1. SrThBr6 [R-3], -2% biaxial strain in the (0001) plane: HSE06+BSE (remark: doubtful) binding energy of the lowest direct exciton 1.567 eV, energy of the lowest bright exciton 4.027 eV, refractive index at 589 nm with excitons 1.990
2. RbLiCl2 [#129], under uniaxial strain of +2.4% in the [001] direction: HSE06+BSE binding energy of the lowest direct exciton 0.870 eV, energy of the lowest bright exciton 5.454 eV, refractive index at 589 nm with excitons 1.739
3. antifluorite lithium oxide: HSE06+BSE binding energy of the lowest direct exciton 0.960 eV, energy of the lowest bright exciton 6.109 eV, refractive index at 589 nm with excitons 1.817 [experiment: refractive index 1.644 (antifluorite (C1), at 589 nm)]
4. CaCdBr2 [#166]: G0W0+BSE binding energy of the lowest direct exciton 0.636 eV, refractive index at 589 nm with excitons 2.162
5. BiInO3 [Pna21]: HSE06+BSE binding energy of the lowest direct exciton 0.395 eV, energy of the lowest bright exciton 3.898 eV, refractive index at 589 nm with excitons 2.578
6. scandium vanadate [#13]: HSE06+BSE binding energy of the lowest direct exciton 0.688 eV, energy of the lowest bright exciton 2.822 eV, refractive index at 589 nm with excitons 2.558
7. calcite CaCO3 [R-3c], +0.75% biaxial strain in the (10-10) plane: G0W0+BSE binding energy of the lowest direct exciton 3.098 eV, energy of the lowest bright exciton 7.300 eV, refractive index at 589 nm with excitons 1.641 [experiment: unstrained CaCO3 (R-3c): refractive index 1.59 (293 K)]
8. ScGaSe2O6F2 [#6]: HSE06+BSE binding energy of the lowest direct exciton 1.232 eV, energy of the lowest bright exciton 3.931 eV, refractive index at 589 nm with excitons 1.948
9. AgBaIrH6 [#216], constrained to the NaBaIrH6 lattice: HSE06+BSE binding energy of the lowest direct exciton 0.634 eV, energy of the lowest bright exciton 3.974 eV, refractive index at 589 nm with excitons 2.410
10. HfZrO4 [Pc], +1% biaxial strain in the (001) plane, other dimensions held: HSE06+BSE binding energy of the lowest direct exciton 0.621 eV, energy of the lowest bright exciton 5.182 eV, refractive index at 589 nm with excitons 2.302
11. Ca5B3O9F [Cm], at 6 GPa: HSE06+BSE binding energy of the lowest direct exciton 0.933 eV, refractive index at 589 nm with excitons 1.760
12. NaYAs2O7 [#5], under uniaxial strain of -2% in the [100] direction: HSE06+BSE binding energy of the lowest direct exciton 1.150 eV, energy of the lowest bright exciton 4.769 eV, refractive index at 589 nm with excitons 1.808
13. Rb2TeO2F4 [#87], under uniaxial strain of -0.8% in the [001] direction: HSE06+BSE binding energy of the lowest direct exciton 3.180 eV, energy of the lowest bright exciton 2.743 eV
14. Sc6WO12 [R-3], on the lattice of Ti6WO12: HSE06+BSE binding energy of the lowest direct exciton 0.778 eV, energy of the lowest bright exciton 4.168 eV, refractive index at 589 nm with excitons 2.329
15. La2NbAsO8 [#119], -1% isotropic strain within the (100) plane: G0W0+BSE (remark: doubtful) binding energy of the lowest direct exciton 1.037 eV, energy of the lowest bright exciton 6.258 eV, refractive index at 589 nm with excitons 1.898
16. beta-beryllium oxide: HSE06+BSE binding energy of the lowest direct exciton 0.933 eV, energy of the lowest bright exciton 8.430 eV, refractive index at 589 nm with excitons 1.728 [experiment: BeO (bromellite (wurtzite type), P63mc): refractive index 1.719 (at 589 nm); BeO (wurtzite, P63mc): exciton binding energy 175 meV]
17. beryllium sulfide [#164], -3% isotropic strain within the (0001) plane: HSE06+BSE binding energy of the lowest direct exciton 0.559 eV, refractive index at 589 nm with excitons 2.349
18. Na2MgGeSe4 [#82], under an applied pressure of 1 GPa: HSE06+BSE binding energy of the lowest direct exciton 0.580 eV
19. Rb3YBr6 [#148], constrained to the Rb3ScBr6 lattice: HSE06+BSE binding energy of the lowest direct exciton 1.615 eV, energy of the lowest bright exciton 4.263 eV, refractive index at 589 nm with excitons 1.882
20. KRb2VO4 [#121], under an applied pressure of 2.5 GPa: HSE06+BSE binding energy of the lowest direct exciton 2.728 eV, energy of the lowest bright exciton 3.295 eV, refractive index at 589 nm with excitons 1.789
21. LiAgInCl3 [#44]: HSE06+BSE binding energy of the lowest direct exciton 0.673 eV, refractive index at 589 nm with excitons 2.299
22. RbAsCl3F [#1], -1.5% isotropic strain within the (001) plane: HSE06+BSE binding energy of the lowest direct exciton 1.706 eV, energy of the lowest bright exciton 3.150 eV, refractive index at 589 nm with excitons 1.920
23. lithium thioindate [#156]: HSE06+BSE binding energy of the lowest direct exciton 0.480 eV, refractive index at 589 nm with excitons 2.600 [experiment: LiInS2 (Pna21): refractive index 2.2011 (single crystal, at 600 nm, least principal value, as-grown)]
24. MgHfSiO5 [Cc], at 8 GPa: HSE06+BSE binding energy of the lowest direct exciton 0.835 eV, energy of the lowest bright exciton 5.487 eV, refractive index at 589 nm with excitons 1.900
25. K2H6PbO6 [R-3]: HSE06+BSE binding energy of the lowest direct exciton 0.935 eV, energy of the lowest bright exciton 3.010 eV, refractive index at 589 nm with excitons 1.867
26. Ba2CN2F2 [#164], constrained to the Sr2CN2F2 lattice: HSE06+BSE binding energy of the lowest direct exciton 1.262 eV, energy of the lowest bright exciton 4.877 eV, refractive index at 589 nm with excitons 1.787
27. SrMgZn2F8 [#65], +0.8% isotropic strain within the (001) plane: HSE06+BSE binding energy of the lowest direct exciton 1.995 eV, refractive index at 589 nm with excitons 1.532
28. aluminum tantalate [#216]: HSE06+BSE binding energy of the lowest direct exciton 2.189 eV, energy of the lowest bright exciton 4.511 eV, refractive index at 589 nm with excitons 1.636
29. scheelite-type calcium molybdate, -1% isotropic strain within the (001) plane: HSE06+BSE binding energy of the lowest direct exciton 1.349 eV, energy of the lowest bright exciton 3.859 eV, refractive index at 589 nm with excitons 2.112 [experiment: unstrained CaMoO4 (powellite, I41/a): refractive index 1.97 (at 589 nm, anisotropic crystal)]
30. w-boron nitride [#186], +2.4% [11-20] uniaxial strain, lateral dimensions fixed: HSE06+BSE binding energy of the lowest direct exciton 0.495 eV, refractive index at 589 nm with excitons 2.208 [experiment: unstrained BN (hBN, P63/mmc): exciton binding energy 149 meV, or 0.149 eV (single crystal, optical absorption and cathodoluminescence); unstrained BN (phase not stated): refractive index 2.1 (long-wavelength electronic limit)]
31. K3H2F [#164]: HSE06+BSE binding energy of the lowest direct exciton 1.343 eV, energy of the lowest bright exciton 3.792 eV, refractive index at 589 nm with excitons 1.825
32. KPbF3 [Pmmn]: HSE06+BSE binding energy of the lowest direct exciton 1.313 eV, energy of the lowest bright exciton 4.016 eV, refractive index at 589 nm with excitons 1.814